Ge (space group P63/mmc), Zr on Ge's site at the I3 (T2) stacking fault on (0001), charge 0, relative to its site in the bulk by PBEsol on rescaled r²SCAN geometries (VASP) (remark: not checked against measurements; a lower structure may be missing) → site energy (1.2 Å from the fault's middle, in hexagonal stacking) 0.612 eV, site energy (2.1 Å from the fault's middle, in cubic stacking) 0.004 eV, site energy (4.5 Å from the fault's middle, in cubic stacking) -0.002 eV
C1 Si1 (space group #216), interstitial sodium at an intrinsic stacking fault on the (111) plane, +1 charge state, referenced to its preferred bulk site on the energetically favored side of the polar fault by r²SCAN (VASP) (remark: not checked against measurements; uncertain by about 0.01 eV from the potential step across the fault) → site energy (11.0 Å from the fault's middle towards the cation face, beside 4 Si and 6 C) 0.398 eV, site energy (13.5 Å from the fault's middle towards the cation face, beside 4 Si and 6 C) 0.400 eV, site energy (13.5 Å from the fault's middle towards the anion face, beside 4 C) 0.246 eV